Calculations on CdSc<sub>2</sub>O<sub>4</sub> [Pnma, No. 62] (put: acceptor, on: cation, density: 19, kelvin: 700, level: hse06-edges) with py-sc-fermi, on r2SCAN's energies with HSE06's band edges (remark: or more) yield a Fermi level relative to the VBM at 700 K of 1.62 eV.